When the reaction O-SiH2(NEt2)* + H2O + H2O → O-SiH2(OH)* + HNEt2 + H2O (co-reactant's ligand exchange; following O-H* + SiH2(NEt2)2 → O-SiH2(NEt2)* + HNEt2; the grafted Si is bonded to one O of the surface) on α-cristobalite SiO2(101) surface with a single-silanol density of 4.9 nm⁻² (1.63 nm² supercell) is calculated with rev-vdW-DF2//r2SCAN+rVV10 (remark: r2SCAN+rVV10 missed its lab check on barriers; a higher saddle may lie on the way), the surface reaction barrier from the adsorbed reactant, E_act is 1.01 eV, the relative energy of the transition state (zero = separated reactants) is -0.07 eV and the reverse activation energy from an intermediate is 0.92 eV.
When the reaction SiCl3* + H* → SiCl2* + HCl(g) (elimination from an adsorbed fragment; the group's Cl leaves with the other site's H, and its Si atom bonds to that site) at the two atoms of one dimer (Si-SiCl3 and Si-H) on otherwise H-terminated Si(001)-(2×1) (2.36 nm² supercell) is calculated with rev-vdW-DF2//r2SCAN+rVV10 (remark: not checked against measurements), the ΔE‡ is 2.75 eV and the reverse barrier from the adsorbed products is 0.76 eV.